Computed values

According to r2SCAN with spin-orbit coupling, B3 aluminium antimonide has a signed inversion gap at the r2SCAN level (positive if normal, negative if inverted) of 1.91 eV.
At the r2SCAN with spin-orbit coupling level, InScTe3 [R3m] shows a signed inversion gap at the r2SCAN level (positive if normal, negative if inverted) of 0.82 eV.